Formula	Space group	Theory	Remark	Bulk modulus [GPa]
PbAg<sub>2</sub>BeTe<sub>4</sub>	#121	GGA-PBEsol	-	47
Y<sub>2</sub>La<sub>3</sub>Mg	#123	r²SCAN	doubtful: it relaxed to a cell whose proportions differ from the given one's by over 8%	32